t-phase HfO2 (space group P42/nmc) with 3.12 cation% Si and 3.12 cation% Ti (fully relaxed, single Hf30SiTiO64 SQS) was studied in r2SCAN+rVV10 (remark: the tetragonal cell is distorted, and is tetragonal only on average), where its d_mean(Ti), bond length equals 1.919 angstrom.
Within r2SCAN+rVV10, rutile TiO2 with 1 Zn for Ti and 2 Ta for Ti in 16 formula units (lowest arrangement found, stress-free, space group Cm) (remark: not checked against measurements; the rutile cell can't hold a distortion that may lower it) is found to have an average bond length at the Ti sites of 1.954 angstrom, a shortest Ti–ligand distance of 1.826 angstrom, an effective coordination number (ECN) of titanium of 5.9, a largest deviation of Ti from its ideal lattice site of 0.12 angstrom, an average bond length at the Ta sites of 1.975 angstrom and a shortest Ta–ligand distance of 1.948 angstrom.